Simulation summary

gaseous NiMe2(tmeda) (name: dimethyl(tetramethylethylenediamine)nickel) was studied in ωB97M-V//ωB97X-D3(BJ), where its relative electronic energy of the triplet (singlet = 0) equals 0.33 eV.